Calculated properties

Compound & System & Theory & Remark & Trap depth E_c − E_t (0/2−) [eV] & Trap level E_t − E_v (0/2−) [eV] \\
\hline
O_i in a melt-quenched a-InGaZnO4 model, dT/dt = -3 K/ps during the quench & site forming a peroxide in charge state 0, one O bonded to Zn (2.05 Å) and two In (2.24 and 2.26 Å), the other to two In (2.13 and 2.17 Å) & DD-PBE0 & a learned potential made the glass; not checked against measurements, and a related check on crystals missed; one site in one model; includes a lasting rearrangement of the glass & 1.34 & 2.25 \\